DFT results

formula & space group & theory & ΔE$_{f}$ [eV per atom] \\
\hline
vacancy-ordered double perovskite Cs2SnBr6 & Fm-3m & DFT-PBEsol & -1.4 \\